Simulation summary

Compound, Symmetry, Method, Remark, Result
trigonal Co₃Ni₂Cu₅, P3m1, PET-OMat-S (machine-learned potential), -, formation energy 0.0 eV/atom
monoclinic Sb₂Se₃, C2/m, BEEF-vdW, -, shear modulus (Hill average) 11.21 GPa; Young's modulus (Hill average) 27.54 GPa; Poisson's ratio (Hill average) 0.229
orthorhombic Ti₅VAg₈, Cmmm, r²SCAN, not the ground state; doubtful, net magnetic moment 0.2 μB/atom
trigonal Sn₂GeSe₃, P3m1, GGA-PBEsol, -, formation energy -0.4 eV/atom